Simulation summary

Q: What does RPBE//r2SCAN+rVV10 give for the reaction F(g) → F(surface) on clean Rh(111) surface after uptake of 5.4 F atoms/nm² (0.75 nm² slab cell) (remark: r2SCAN+rVV10 missed its lab check; r2SCAN+rVV10's magnetism here may be an artefact)?
A: The average reaction energy from zero to this coverage is -3.15 eV.